Computed values

crystal, case, method, remark, Fermi level above the monoclinic HfO2 VBM at which charge states -1 and -2 have equal formation energy [eV]
interstitial O near the interface of monoclinic HfO2(001) on amorphous SiO2, "5.5 Å into the amorphous SiO2 from interface 1, bonded to 1 O at charge +2, bonded to 2 Si at charge -2", HISS, one site in one model; a metastable level in HSE06; includes a wider rearrangement of the stack; not converged with the cell's size; its depth differs with its charge; the same calculation in HSE06 missed its lab check, 1.21